Simulation summary

Li2GeIrO6 [#146]; r²SCAN (remark: the magnetic order is undecided); net magnetic moment: 0.00 μB/atom